DFT results

Calculations on the recoil ejection of S2MoF3 from the surface of MoS₂ monolayer with 2.9 added F atoms/nm² (outward momentum normal to the surface imparted to the entire S₂MoF₃ moiety, attached via 2 S–Mo bonds with its S lying 3.93 Å beneath the topmost atom, 1.40 nm² simulation cell, 0 K) with r²SCAN molecular dynamics (remark: not checked against measurements; the threshold for a recoil of one of its atoms alone could be quite different) yield a minimum recoil kinetic energy needed to escape the surface of 3.98 eV and a ratio of threshold recoil energy to frozen-atom removal energy of 1.31.
Calculations on the recoil ejection of TiF from the surface of (100)-oriented TiN with 11.2 × 10¹⁴ fluorine atoms/cm² added to its bare surface (outward momentum normal to the surface imparted to the entire TiF moiety, attached via 5 Ti–N bonds with its Ti lying 1.76 Å beneath the topmost atom, 0.71 nm² simulation cell, 0 K) with r²SCAN molecular dynamics (remark: not checked against measurements; the threshold for a recoil of one of its atoms alone could be quite different) yield a minimum recoil kinetic energy needed to escape the surface of 9.63 eV and a ratio of threshold recoil energy to frozen-atom removal energy of 1.16.
With r²SCAN molecular dynamics, we obtain for the recoil ejection of SiF(OH) from the surface of α-cristobalite SiO₂(101) with 4.9 F per nm², after adding 0.6 HF per nm² (outward momentum normal to the surface imparted to the entire SiF(OH) moiety, attached via 2 Si–O bonds with its Si lying 1.47 Å beneath the topmost atom, 1.63 nm² simulation cell, 0 K) (remark: not checked against measurements; the threshold for a recoil of one of its atoms alone could be quite different) a critical recoil energy for the Si to be ejected as SiFO(OH) of 16.5 eV.
Calculations on the recoil ejection of Hf(NH2) from the surface of aminated monoclinic HfO₂ (001) carrying 3.8 μ-NH₂ per nm² plus 3.8 μ-OH per nm² (outward normal recoil on the Hf(NH₂) moiety as a whole, bridging ligands shared with neighbours included, surface coordination 5 Hf-O/1 N-Hf, Hf 2.15 Å down from the highest atom, 1.06 nm² surface cell, 0 K) with r²SCAN molecular dynamics (remark: not checked against measurements; may be off, as the trajectory didn't conserve energy well; it passes close to another atom; the threshold for a recoil of one of its atoms alone could be quite different) yield a critical recoil energy for the Hf to be ejected as HfO(NH₂)(OH) of 14.4 eV.
With r²SCAN molecular dynamics, we obtain for the recoil ejection of Cl from the surface of (100)-oriented Si₀.₅Ge₀.₅ (2×1 reconstruction, starting termination of one H per dimer atom, subsequent HCl uptake of 2.4 nm⁻²) (Cl recoil perpendicular to and away from the surface, outermost site, 1 Cl–Si surface bond, cell area 1.22 nm², 0 K) (remark: not checked against measurements) a critical recoil energy for the Cl to be ejected as Cl₃Si of 4.09 eV.
Calculations on the recoil ejection of W from the surface of (110) surface of tungsten, initially bare, with 7.1 fluorine atoms added per square nanometer (kick along the outward normal to W, 10 W-W and 2 W-F bonds to the surface, 1.55 Å below the highest atom, 0.85 nm² cell at 0 K) with r²SCAN molecular dynamics (remark: this method missed its lab check on differences between elements' cohesive energies; the free atom's calculated spin isn't the real one's; it probably has to squeeze past another atom) yield a critical recoil energy for the W to be ejected as WF of 11.7 eV.
With r²SCAN molecular dynamics, we obtain for the recoil ejection of S from the surface of initially bare Mo(110), then modified (added S: 7.2 per nm²) (kick along the outward normal to the S atom, which has 4 S-Mo bonds to the surface and lies 0.01 Å below the highest atom, 0.84 nm² cell at 0 K) (remark: this method missed its lab check on differences between elements' cohesive energies) a minimum recoil kinetic energy needed to escape the surface of 6.18 eV and a ratio of threshold recoil energy to frozen-atom removal energy of 1.04.
Calculations on the recoil ejection of WO from the surface of bare monoclinic WO3(001) (kick along the outward normal to the group WO as a whole, which has 5 W-O bonds to the surface and whose W lies 1.65 Å below the highest atom, 1.08 nm² cell at 0 K) with r²SCAN molecular dynamics (remark: not checked against measurements; may be off, as the trajectory didn't conserve energy well; the threshold for a recoil of one of its atoms alone could be quite different) yield a critical recoil energy for the W to be ejected as WO₃ of 13.2 eV.